Simulation summary

Compound, Case, Functional, Remark, "Reaction energy before product desorption, relative to the separated reactants [eV]"
amorphous HfO2 film surface with an areal OH density of 6.7/nm², "reaction HfCl4 → HfCl3* + Cl* at a full inhibitor layer of 1,2,4-triazole (bound by triazole + OH* → C2H2N3* + H2O; 4.2 per nm²), less one molecule per cell,, slab cell with a surface area of 1.19 nm²", rev-vdW-DF2//r2SCAN+rVV10, not checked against measurements; one patch of a glass that a learned potential made, -1.23